First-principles data

TM predicts that a neutral Cd vacancy (V<sub>Cd</sub>) in Mg<sub>2</sub>CdTeO<sub>6</sub> [R3, No. 146] (40-atom cell) has a total spin moment m<sub>s</sub> of the cell of 2 μ_B and a maximum spin magnetic moment on a single atom of 0.333 μ_B.

vdW-DF2 gives Sn-site vanadium in Ba<sub>3</sub>HfSn<sub>2</sub>O<sub>9</sub> [P-3m1, No. 164] (1 in 6) a total spin moment m<sub>s</sub> of the cell of 1 μ_B and a maximum spin magnetic moment on a single atom of 0.929 μ_B.

DFT-r2SCAN gives the neutral N self-interstitial (N<sub>i</sub>) in InGa<sub>6</sub>N<sub>7</sub> [R3, No. 146] (28-atom cell) a total spin moment m<sub>s</sub> of the cell of 1 μ_B and a maximum spin magnetic moment on a single atom of 0.309 μ_B.

r2SCAN+D3(BJ)-ATM gives Zn-site Cu (Cu<sub>Zn</sub>) in gahnite (ZnAl<sub>2</sub>O<sub>4</sub>) (1 in 8) a total spin moment m<sub>s</sub> of the cell of 1 μ_B.

DFT-PBEsol gives O-site As (As<sub>O</sub>) (site 3 of 3) in ZrSi<sub>2</sub>O<sub>6</sub> [C2/c, No. 15] (1 in 24) a total spin moment m<sub>s</sub> of the cell of 1 μ_B and a maximum spin magnetic moment on a single atom of 0.371 μ_B.

DFT-PBEsol predicts that O-site F (F<sub>O</sub>) (site 2 of 6) in MgScTaO<sub>5</sub> [Amm2, No. 38] (1 in 30) (remark: doubtful: the moment doesn't fit the electron count, so bands are partly filled on this k-mesh) has a total spin moment m<sub>s</sub> of the cell of 0.894 μ_B and a maximum spin magnetic moment on a single atom of 0.131 μ_B.

DFT-HSE06 gives Hg substituting for In in delafossite AgInO2 [R-3m] (1 in 7) (remark: doubtful) a total spin moment m<sub>s</sub> of the cell of 1 μ_B.

mBEEF predicts that a neutral V_F center in F6Na2Th [P-31m] (calculated in a cell of 27 atoms) has a total spin moment m<sub>s</sub> of the cell of 1.001 μ_B and a maximum spin magnetic moment on a single atom of 0.317 μ_B.

DFT-PBEsol predicts that a neutral Ga-on-Sb antisite in Ga2AlPSb2 [I-4m2] (30-atom cell) (remark: doubtful) has a total spin moment m<sub>s</sub> of the cell of 0.130 μ_B and a maximum spin magnetic moment on a single atom of 0.014 μ_B.

DFT-r2SCAN gives the neutral H interstitial (H<sub>i</sub>) in LiCl [P6<sub>3</sub>/mmc, No. 194] (48-atom cell) a total spin moment m<sub>s</sub> of the cell of 1 μ_B and a maximum spin magnetic moment on a single atom of 0.590 μ_B.

DFT-PBEsol gives a neutral O vacancy (V<sub>O</sub>) (site 3 of 8) in ordered Hf<sub>0.25</sub>Ti<sub>0.75</sub>O<sub>2</sub> [Cm, No. 8] (36-atom cell) (remark: doubtful: the moment doesn't fit the electron count, so bands are partly filled on this k-mesh) a total spin moment m<sub>s</sub> of the cell of 0.516 μ_B and a maximum spin magnetic moment on a single atom of 0.099 μ_B.

DFT-r2SCAN predicts that a neutral La vacancy in LaOH [R-3m] (24-atom cell) has a total spin moment m<sub>s</sub> of the cell of 1 μ_B and a maximum spin magnetic moment on a single atom of 0.062 μ_B.

r2SCAN+rVV10 gives Tc substituting for Mn in a sheet of Mn2CoO6 (1 in 8) a total spin moment m<sub>s</sub> of the cell of 25.93 μ_B and a maximum spin magnetic moment on a single atom of 2.676 μ_B.

DFT-PBEsol gives Si-site Mg (Mg<sub>Si</sub>) in Ba<sub>3</sub>SiO<sub>5</sub> [I4/mcm, No. 140] (1 in 4) a total spin moment m<sub>s</sub> of the cell of 2 μ_B and a maximum spin magnetic moment on a single atom of 0.290 μ_B.

r2SCAN+D3(BJ) gives Mo-site Na (Na<sub>Mo</sub>) in 2H-MoSe<sub>2</sub> (1 in 8) (remark: doubtful: the moment doesn't fit the electron count, so bands are partly filled on this k-mesh) a total spin moment m<sub>s</sub> of the cell of 2.14 μ_B and a maximum spin magnetic moment on a single atom of 0.533 μ_B.

DFT-r2SCAN predicts that F-site Cl (Cl<sub>F</sub>) (6-fold site) in Ce<sub>2</sub>SeF<sub>4</sub> [R-3m, No. 166] (25% Cl) has a total spin moment m<sub>s</sub> of the cell of 2 μ_B and a maximum spin magnetic moment on a single atom of 0.962 μ_B.

r2SCAN+D3(BJ) predicts that a neutral F vacancy (V<sub>F</sub>) in AgCu<sub>2</sub>BiF<sub>8</sub> [I422, No. 97] (24-atom cell) has a total spin moment m<sub>s</sub> of the cell of 3 μ_B and a maximum spin magnetic moment on a single atom of 0.736 μ_B.

TASK gives Y-site Zr (Zr<sub>Y</sub>) (9-fold site) in Y<sub>2</sub>I<sub>3</sub> [C2/m, No. 12] (1 in 12) a total spin moment m<sub>s</sub> of the cell of 1 μ_B and a maximum spin magnetic moment on a single atom of 1.016 μ_B.

TPSS predicts that Be8PO7 [Cc] (middle pair) has a total spin moment m<sub>s</sub> of the cell of 2 μ_B and a maximum spin magnetic moment on a single atom of 0.339 μ_B.

r2SCAN+rVV10 gives Al-site Zn (Zn<sub>Al</sub>) in Rh2O3(II)-type Al<sub>2</sub>O<sub>3</sub> (1 in 16) (remark: doubtful: the cell isn't fully relaxed) a total spin moment m<sub>s</sub> of the cell of 1 μ_B and a maximum spin magnetic moment on a single atom of 0.204 μ_B.

BLYP predicts that a neutral B vacancy in InAl2BP4 [R3m] (32-atom cell) has a total spin moment m<sub>s</sub> of the cell of 1.004 μ_B and a maximum spin magnetic moment on a single atom of 0.152 μ_B.

N12 predicts that Zn-site Al (Al<sub>Zn</sub>) (site 1 of 2) in ordered Mg<sub>0.5</sub>Zn<sub>0.5</sub>Se [Cm, No. 8] (under +0.8% of biaxial strain in the (10-10) plane ({211} on the underlying cubic axes), 1 in 8) (remark: doubtful) has a total spin moment m<sub>s</sub> of the cell of 0.000 μ_B and a maximum spin magnetic moment on a single atom of 0.000 μ_B.

DFT-r2SCAN gives V substituting for Ti (5-fold site) in Ti3SiO8 [Cm] (1 in 9) a total spin moment m<sub>s</sub> of the cell of 1 μ_B.

N12 gives Pt-site Sb (Sb<sub>Pt</sub>) in a sheet of HfSnPtS<sub>6</sub> (1 in 4) (remark: doubtful) a total spin moment m<sub>s</sub> of the cell of 0.500 μ_B and a maximum spin magnetic moment on a single atom of 0.065 μ_B.

TASK predicts that F-site O (O<sub>F</sub>) in Li<sub>4</sub>HF<sub>3</sub> [Pm-3m, No. 221] (1 in 12) has a total spin moment m<sub>s</sub> of the cell of 0.999 μ_B and a maximum spin magnetic moment on a single atom of 0.540 μ_B.

DFT (LDA) gives the neutral Br self-interstitial (Br<sub>i</sub>) in WCl<sub>3</sub>Br [Immm, No. 71] (30-atom cell) (remark: doubtful) a total spin moment m<sub>s</sub> of the cell of 0.175 μ_B and a maximum spin magnetic moment on a single atom of 0.064 μ_B.

DFT-HSE06 gives N-site P (P<sub>N</sub>) in Ca<sub>2</sub>CoNiN<sub>2</sub> [P4<sub>2</sub>/mnm, No. 136] (1 in 8) (remark: doubtful) a total spin moment m<sub>s</sub> of the cell of 4 μ_B and a maximum spin magnetic moment on a single atom of 1.827 μ_B.

r2SCAN+D3(BJ) gives La-site Nb (Nb<sub>La</sub>) in delafossite LaCuO<sub>2</sub> [R-3m, No. 166] (1 in 8) (remark: doubtful: the moment doesn't fit the electron count, so bands are partly filled on this k-mesh) a total spin moment m<sub>s</sub> of the cell of 0.938 μ_B and a maximum spin magnetic moment on a single atom of 0.646 μ_B.

PBEsol+SOC predicts that Se-site Fe (Fe<sub>Se</sub>) (site 1 of 2) in γ-InSe [R3m, No. 160] (1 in 14) (remark: doubtful: the moment doesn't fit the electron count, so bands are partly filled on this k-mesh) has a total spin moment m<sub>s</sub> of the cell of 2.323 μ_B, a maximum spin magnetic moment on a single atom of 2.752 μ_B and a maximum magnitude of the site-projected orbital moment of 0.857 μ_B.

BEEF-vdW predicts that Sc-site Ti (Ti<sub>Sc</sub>) in ScAlO<sub>3</sub> perovskite [Pnma, No. 62] (1 in 8) has a total spin moment m<sub>s</sub> of the cell of 0.999 μ_B and a maximum spin magnetic moment on a single atom of 0.878 μ_B.

DFT-r2SCAN predicts that a neutral Ga vacancy (V<sub>Ga</sub>) in CaGa<sub>2</sub>O<sub>4</sub> [Fd-3m, No. 227] (28-atom cell) has a total spin moment m<sub>s</sub> of the cell of 3 μ_B and a maximum spin magnetic moment on a single atom of 0.476 μ_B.

DFT-PBEsol predicts that a neutral Ba vacancy (V<sub>Ba</sub>) (site 2 of 2) in Ba<sub>3</sub>Rh<sub>2</sub>BiO<sub>9</sub> [P-3m1, No. 164] (30-atom cell) (remark: doubtful: the moment doesn't fit the electron count, so bands are partly filled on this k-mesh) has a total spin moment m<sub>s</sub> of the cell of 7.875 μ_B and a maximum spin magnetic moment on a single atom of 0.965 μ_B.